DFT results

Task: estimate the r2SCAN result for ThCr2Si2-type BaCo2As2(103) (top layer Co, then As).
Answer: work function 3.42 eV

Task: estimate the r2SCAN result for BaZn(CO3)F2(10-10) (P63/m) (top layer half a layer of Ba, then O, from the bulk band edges).
Answer: electron affinity 0.46 eV